Task: estimate the r2SCAN+rVV10 result for wurtzite-type AlN with yttrium substituted on 8.33% of the cation sites ((0001) growth plane, -2% biaxial strain, disorder represented by a single quasi-random Al$_{44}$Y$_4$N$_{48}$ supercell).
Answer: mean bond distance of Y to its bonded neighbours 2.168 Å